Calculated properties

formula  symmetry  case  functional  remark  result
ordered Mg0.5Cd0.5Ag  No. 225  neutral silver vacancy (V_{Ag}), 32-atom host supercell, chemical potentials taken from the elemental phases  r2SCAN+rVV10  doubtful: it includes the strain energy of another functional's geometry  defect formation energy 0.66 eV
AlCoRu  No. 107  (1 0 0) face, 5.7 Å thick layer  MACE-MPA-0 (machine-learned potential)  -  surface energy σ 2.33 J/m²
rock-salt TlBr  Fm-3m  (001) surface, 10.2 Å film  optB88-vdW  -  electron affinity (EA) 3.10 eV
TaNb2TiSi4  No. 25  -  DFT-PBEsol  -  mean density of states in a window of roughly ±0.4 eV centred on E_F 0.500 states/eV per atom
TaSi2C3  No. 156  neutral silicon vacancy (V_{Si}) (site 2 of 4), periodic cell with 48 atoms  DFT-r2SCAN  -  mean density of states in a window of roughly ±0.4 eV centred on E_F 0.205 states/eV per atom
AlInMgO4  No. 160  -  MACE-MPA-0 (machine-learned potential)  -  elastic modulus C44 72.91 GPa; polycrystalline Poisson's ratio ν (Hill average) 0.311; longitudinal sound speed in the polycrystalline material 7.163 km/s; polycrystalline transverse sound velocity 3.752 km/s; Θ_D (elastic) 553.0 K
Ti4CN  No. 65  -  DFT-PBE  -  formation energy -1.02 eV/atom
c-silicon  -  (1 1 1) face, 15.8 Å layer with hydrogen surface passivation  DFT-HSE06  -  electron affinity (EA) 3.55 eV
HfSi4C5  No. 82  (1 0 0) face, 3.5 Å thick layer  DFT (LDA)  -  WF 4.59 eV
SnTiSrBaO6  No. 216  -  rigid-ion Morse (force field)  -  volume per atom 13.1 A^3/atom
ScInO3  No. 194  (10-10) face, 12.0 Å thick layer  DFT-PBE  -  surface energy σ 1.05 J/m²
CuNiZn2  P4/mmm  -  DFT (LDA)  -  volume per atom 11.3 A^3/atom